DFT results

Ge1 Lu4 Se3 (I4/mmm, no. 139) by r2SCAN+rVV10 => formation energy -1.72 eV/atom
gamma-indium(III) selenide by r2SCAN+rVV10 => formation energy -0.67 eV/atom; vs experiment: In2Se3 (SOL-A): formation enthalpy -78 kcal/mol (298 K)
Mn-Fe compound Mn3Fe13 (Amm2, no. 38) by r2SCAN => formation energy 0.08 eV/atom
pyrochlore lanthanum hafnate by HSE06 => formation energy -3.69 eV/atom
Ni2 Sb1 Te2 (P63/mmc, no. 194) by rVV10 => formation energy -0.19 eV/atom
potassium tin arsenide (KSnAs) (P63mc, no. 186) by r2SCAN => formation energy -0.50 eV/atom
rhodium zinc boride (Rh8Zn5B4) (Cmmm, no. 65) by r2SCAN => formation energy -0.47 eV/atom
copper cadmium gallium sulfide (CuCd2GaS4) (Cm, no. 8) by r2SCAN => formation energy -0.69 eV/atom
Be32 Br1 Se31 (P-43m, no. 215) by r2SCAN => formation energy -0.90 eV/atom
SmBi3O6 (P21/c) by r2SCAN => formation energy -1.87 eV/atom
antiperovskite Sc3InC (Pm-3m) by r2SCAN+rVV10 => formation energy -0.83 eV/atom
strontium calcium oxide (Sr5CaO6) (C2/m, no. 12) by r2SCAN => formation energy -3.00 eV/atom
bismuth indium ruthenium selenide (Bi11In20RuSe48) (P1, no. 1) by r2SCAN+rVV10 => formation energy -0.46 eV/atom
cadmium zinc oxide (CdZn2O3) (Cmc21, no. 36) by r2SCAN+rVV10 => formation energy -1.51 eV/atom
MgZn4S5 (I-4) by r2SCAN+rVV10 => formation energy -1.10 eV/atom
Ge1 O32 Ti7 Zn16 (C2/m, no. 12) by r2SCANh => formation energy -2.30 eV/atom
Gd-Au-Zn compound GdAuZn2 (Cmcm, no. 63) by r2SCAN => formation energy -0.56 eV/atom
barium scandium fluoride (Ba3Sc2F12) (P4/mbm, no. 127) by r2SCAN => formation energy -4.28 eV/atom
C1 N2 O1 S2 (P212121, no. 19) by r2SCAN+rVV10 => formation energy 0.19 eV/atom
magnesium vanadium nitride (Mg2VN3) (Cmc21, no. 36) by r2SCAN+rVV10 => formation energy -1.20 eV/atom
Eu2SiO4 (Pnma) by r2SCAN => formation energy -3.22 eV/atom
titanium tin oxide (TiSn2O4) (P42/mbc, no. 135) by r2SCAN => formation energy -2.21 eV/atom
Cd3 S2 Te1 (Cmc21, no. 36) by r2SCAN+rVV10 => formation energy -0.68 eV/atom
SmY15O24 (C2) by r2SCAN => formation energy -3.86 eV/atom